Crystal	Space group	Case	Theory	Remark	Ordinary weak-field Hall coefficient at 295 K (negative if electron-like) (field along a) [×10⁻¹⁰ m³/C]	Ordinary weak-field Hall coefficient at 295 K (negative if electron-like) (field along c) [×10⁻¹⁰ m³/C]	Ordinary weak-field Hall coefficient at 295 K (negative if electron-like) (averaged over directions) [×10⁻¹⁰ m³/C]
hexagonal Na₂AuSn₃	P6₃/mmc, hexagonal	r2SCAN structure	r²SCAN+SOC + Boltzmann transport with a constant relaxation time	the same calculation in r2SCAN missed its lab check on Hall coefficients for a constant mean free path; the mean Hall coefficient's sign depends on the scattering that is assumed	8.68	41.6	19.7